Mg7SCl12 (space group R-3) was studied in r2SCAN, where its electron DOS mass mde equals 0.38 m_0, its NC (300 K) equals 6e+18 cm⁻³, its splitting between the lowest and second-lowest conduction bands equals 0.96 eV, its effective mass of a hole (m*h) equals 3.3 m_0, its valence-band density-of-states effective mass equals 9.2 m_0 and its effective valence band density of states (300 K) equals 7e+20 cm⁻³.
hexagonal zinc monoxide (space group P6_3mc) was studied in r2SCAN, where its pressure coefficient of the band gap dE_g/dP equals 9.6 meV/GPa, its calculated bandgap volume deformation potential αV equals -1.45 eV, its calculated aV (lowest direct gap) equals -1.45 eV and its bulk modulus equals 150 GPa. In the lab, ZnO (hexagonal, P63mc) shows a bulk modulus of 143 GPa (293 K, polycrystal average from single-crystal data). In the lab, ZnO (wurtzite, P63mc) shows a pressure slope of the gap of 25 meV/GPa (direct gap).
tetragonal SrAuGe3 (space group I4mm) was studied in r2SCAN, where its average atomic basin volume of strontium from Bader analysis equals 19.2 Å3, its average atomic basin volume of gold from Bader analysis equals 26.1 Å3 and its average atomic basin volume of germanium from Bader analysis equals 21.1 Å3.
ZrTa2Ir9 (space group P4/mmm) was studied in r2SCAN, where its L* (CIELAB colour) equals 78, its redness (a*) equals -3, its b* equals -4 and its C*ab equals 5.
Within r2SCAN+rVV10, monoclinic Tl2SnS3 (space group C2/m) is found to have a 6s-projected electron count per Tl site in the occupied bands of 1.9, an occupied Tl 6s band center relative to the valence band maximum of -4.34 eV, a 6p-projected electron count per Tl site in the occupied bands of 0.9, a 5s-projected electron count per Sn site in the occupied bands of 1.2, an occupied Sn 5s band center relative to the valence band maximum of -8.73 eV and a 5p-projected electron count per Sn site in the occupied bands of 2.0.
cubic YRu4Sb12 (space group Im-3) was studied in r2SCAN, where its 4d-projected electron count per Y site in the occupied bands equals 1.9, its barycentre of the filled part of the Y 4d band referenced to the Fermi energy equals -2.54 eV, its 4d-projected electron count per Ru site in the occupied bands equals 7.6, its barycentre of the filled part of the Ru 4d band referenced to the Fermi energy equals -1.89 eV, its 5s-projected electron count per Sb site in the occupied bands equals 1.6 and its barycentre of the filled part of the Sb 5s band referenced to the Fermi energy equals -9.05 eV.
Within r2SCAN+rVV10, C9H7BrCuN3O2 (space group P-1) is found to have a magnitude of CQ(Br) of 109 MHz and a highest Br NQR frequency of 60.4 MHz.
spinel Li2NiGe3O8 was studied in r2SCAN+U, where its 2p-projected electron count per O site in the occupied bands equals 5.1 and its occupied O 2p band center relative to the valence band maximum equals -3.03 eV.